First-principles data

formula, space group, case, theory, result
Sc₄SnSb₃, Pm-3m, -, r2SCAN meta-GGA, E_f -0.94 eV per atom
Y₂CS, R-3m, "wavelength: 850, thickness: 600, diameter: 5, bias: 1.2, gap: HSE06, bands: hse06", "HSE06, with r2SCAN's spin-orbit correction", calculated energy gap of the photodiode's absorbing layer 0.43 eV
ScTi2B6, P6/mmm, -, DFT (PBEsol), electrical resistivity at 300 K 6.2 uOhm cm
Sc3Hf2Pt2Au3Sn5, Imm2, "temperature: 300, bands: hse06, carriers: holes, doping: 19", perturbation theory (r2SCAN), high-frequency dielectric constant used as input to AMSET 16.7